Calculated properties

| Compound | Space group | System | Theory | Remark | Result |
|---|---|---|---|---|---|
| Cu2ZnSnSSe3 | P1 | In substituting for Sn, 1 in 4 | HSE06 | - | calculated gap between filled and empty levels 0.000 eV |
| Rb₂PdCl₃I | Amm2 | neutral chlorine vacancy (VCl) (site 1 of 2), 28-atom host supercell | PBE0 | - | calculated gap between filled and empty levels 2.300 eV; net spin moment of the cell 1 μB; largest spin moment on one atom 0.665 μB |
| chalcopyrite silver selenogallate | - | rhenium substitutional on gallium (ReGa), 1 out of 8 | DD-RSH-CAM | - | calculated gap between filled and empty levels 0.947 eV |
| ZrAuGa | Pnma | lead substitutional on gallium (PbGa), 1 out of 8 | BEEF-vdW | - | calculated gap between filled and empty levels 0.000 eV |
| ordered Si₀.₅Sn₀.₅ | P3m1 | neutral silicon vacancy (VSi) (site 1 of 4), 32-atom host supercell | HSE06 | - | calculated gap between filled and empty levels 0.000 eV |
| MgBi₄O₈ | P1 | - | GW (G₀W₀@r2SCAN) | - | calculated gap between filled and empty levels 1.707 eV |
| β-gallium monoselenide | P6₃/mmc | tin substitutional on selenium (SnSe), 1 out of 16 | HSE06+D3(BJ) | - | calculated gap between filled and empty levels 0.000 eV |
| FePS | P2₁/c | silicon substitutional on phosphorus (SiP), 12.5% Si doping | OFR2 | - | calculated gap between filled and empty levels 0.035 eV |
| ordered Cd₀.₅Zn₀.₅GeAs₂ | I4̄ | - | BEEF-vdW | - | calculated gap between filled and empty levels 0.106 eV |
| Cs₂BaSn₂S₄ | C2/m | neutral cesium vacancy (VCs), 27-atom host supercell | HSE06 | - | calculated gap between filled and empty levels 0.000 eV |
| YInZnS3 | Cmcm | neutral Y-on-Zn antisite, 36-atom cell | HISS | - | calculated gap between filled and empty levels 0.812 eV; net spin moment of the cell 1 μB; largest spin moment on one atom 0.129 μB |
| Na₃PuO₄ | Fmmm | neutral interstitial argon (Arᵢ), 32-atom host supercell | PBEsol | - | calculated gap between filled and empty levels 0.000 eV |
| InGa₂B₂P₅ | R3m | tellurium substitutional on phosphorus (TeP) (site 5 of 5), 1 out of 15 | MS-B86bl | - | calculated gap between filled and empty levels 0.000 eV |
| BaWO₄ (barium tungsten oxide) | C2/c | iridium substitutional on tungsten (IrW), 1 out of 4 | r2SCAN+rVV10 | - | calculated gap between filled and empty levels 0.688 eV |
| Al₂SSe₂ | I4₁md | antimony substitutional on sulfur (SbS), 1 out of 6 | TASK | - | calculated gap between filled and empty levels 1.671 eV |
| In4P2AsSb | Pmm2 | Ge substituting for P (site 3 of 3), 1 in 8 | HSE06 | - | calculated gap between filled and empty levels 0.000 eV |
| SnGe₂Si₉ | Cm | indium substitutional on tin (InSn), 1 out of 4 | PBEsol | doubtful: it relaxed to a cell whose proportions differ from the given one's by over 8% | calculated gap between filled and empty levels 0.000 eV |
| CdAs₂ (cadmium diarsenide) | I4₁22 | chlorine substitutional on arsenic (ClAs), 1 out of 16 | r2SCAN | - | calculated gap between filled and empty levels 0.000 eV |
| In5GaN6 | R3 | C substituting for N (site 4 of 4), 1 in 12 | rSCAN | - | calculated gap between filled and empty levels 0.000 eV |
| AlCo₇Si₈ | P1 | dopants far apart | HSE06 | - | calculated gap between filled and empty levels 0.000 eV |
| hexagonal InGaO₃ | - | rhodium substitutional on indium (RhIn), 1 out of 6 | TPSS | - | calculated gap between filled and empty levels 0.647 eV |
| BaTiNiP₂ | I4̄m2 | - | PBEsol | - | calculated gap between filled and empty levels 0.000 eV |
| ordered InTe₀.₂₅Se₀.₃₇₅S₀.₃₇₅ | Pm | - | rVV10 | - | calculated gap between filled and empty levels 0.073 eV |
| Bi₂Sb₂S₃ | R3̄m | lead substitutional on antimony (PbSb), 1 out of 8 | HSE06+D3(BJ) | - | calculated gap between filled and empty levels 0.000 eV |
| BeGePAs | I2₁2₁2₁ | neutral phosphorus vacancy (VP), 64-atom host supercell | HSE06 | - | calculated gap between filled and empty levels 0.451 eV; net spin moment of the cell 1 μB; largest spin moment on one atom 0.136 μB |
| Ga4Al3N3P4 | Cm | C substituting for N (next to 4 Al), 1 in 9 | HSE06 | - | calculated gap between filled and empty levels 0.000 eV |
| stannite-type Cu₂HgSiTe₄ | - | iridium substitutional on copper (IrCu), 1 out of 8 | HSE06 | - | calculated gap between filled and empty levels 0.000 eV |
| YSc2In3Te6 | C2/m | Pb substituting for In (site 2 of 2), 1 in 9 | HSE06 | - | calculated gap between filled and empty levels 0.000 eV |
| Pb₃SSe₂ | C2/c | chlorine substitutional on sulfur (ClS), 1 out of 6 | HSE06 | - | calculated gap between filled and empty levels 0.000 eV |
| Ba₃SrNb₂O₉ | P3̄m1 | scandium substitutional on niobium (ScNb), 1 out of 4 | PBE0 | - | calculated gap between filled and empty levels 2.448 eV; net spin moment of the cell 2 μB; largest spin moment on one atom 0.565 μB |
| chalcopyrite copper gallium ditelluride | - | antimony substitutional on copper (SbCu), 1 out of 8 | PBEsol | - | calculated gap between filled and empty levels 0.000 eV |
| In₅AlAs₆ | Pm | neutral arsenic-on-indium antisite defect (AsIn) (site 3 of 5), 24-atom host supercell | r2SCAN+SOC | - | calculated gap between filled and empty levels 0.000 eV |